Calculated properties

- GaAl2Pt9 (P-3m1): PET-OMat-S (machine-learned potential) Hill-averaged shear modulus GH 76.66 GPa, Young's modulus (Voigt–Reuss–Hill average) 205.4 GPa, maximum zone-centre vibrational frequency of the computational cell 238.1 cm^-1, E_mix (ref. Pt3Al and Pt3Ga, both Pm-3m) -0.928 meV/atom, νH 0.340, polycrystalline longitudinal sound velocity 4.283 km/s
- ZrAgScS4 (Imma): PET-OMAD-S (machine-learned potential) Hill-averaged shear modulus GH 24.52 GPa, Young's modulus (Voigt–Reuss–Hill average) 66.51 GPa, νH 0.356, polycrystalline longitudinal sound velocity 5.139 km/s, polycrystalline shear wave velocity 2.429 km/s, Debye temperature from elastic constants 293.8 K